formula	symmetry	method	remark	result
GaCuAgBS4	I-4	DD-RSH-CAM with spin-orbit coupling	-	offset of the lowest direct gap above the band gap calculated with DD-RSH-CAM 0.12 eV
Nb2LiS4	C2/m	r2SCAN+rVV10	the magnetic order is undecided	largest site-resolved magnetic moment 0.16 Bohr magnetons; magnetisation μ_0M 0.00 T; absolute value of the spin polarization at E_F 0.00 %; energy by which FM order is favored over the best competing order -4 meV per magnetic atom